Ti2NiOsP2 (space group Pmc21) was studied in DFT (r2SCAN), where its volume equals 13.1 A^3/atom.